First-principles data

Hf1 Pt2 S3 Se3, N dopant on a S site (NS) (site 2 of 3) in a sheet, 1-in-9 replacement / PBEsol / net magnetic moment of the simulation cell (spin only) 0.990 Bohr magnetons / maximum local spin moment 0.491 Bohr magnetons
Ca₂CuO₃ (dicalcium cuprate) (Immm), In dopant on a Cu site (InCu), 1-in-5 replacement / HSE06 / substitution energy 0.32 eV